Calculated properties

| formula | space group | case | theory | result |
|---|---|---|---|---|
| VZn | Cmme | no spin | DFT (r2SCAN) | density 7.10 g/cm³; cohesive energy 3.08 eV/atom; states at Fermi level 0.843 per eV per atom |
| Be4TaN4 | P63/mmc | - | DFT (r2SCAN) | density 6.35 g/cm³; energy above competing phases 166 meV/atom; cohesive energy 5.78 eV/atom; states at Fermi level 0.23 per eV per atom |
| Cu2CdGeO4 | I-42m | - | DFT (r2SCAN) | density 6.15 g/cm³; energy above competing phases 165 meV/atom; cohesive energy 4.05 eV/atom; states at Fermi level 0.33 per eV per atom |
| La2Zn2O2Te2Se | I-4m2 | - | DFT (r2SCAN) | density 6.07 g/cm³; cohesive energy 4.74 eV/atom |
| Cs2NaGe3As | P213 | - | DFT (r2SCAN) | density 3.85 g/cm³; energy above competing phases 23 meV/atom; cohesive energy 2.77 eV/atom |
| LiCuNi8Co8Ga6O32 | P-4m2 | - | DFT (r2SCAN) | density 6.05 g/cm³; energy above competing phases 18 meV/atom; cohesive energy 4.86 eV/atom; states at Fermi level 0.39 per eV per atom |
| V15RhB16 | Pmm2 | - | DFT (r2SCAN) | density 5.98 g/cm³; energy above competing phases 28 meV/atom; cohesive energy 6.31 eV/atom; states at Fermi level 0.40 per eV per atom |
| Ni3Sb2Se | Cmcm | - | r2SCAN+rVV10 | density 8.44 g/cm³; energy above competing phases 58 meV/atom; cohesive energy 4.08 eV/atom; states at Fermi level 0.41 per eV per atom |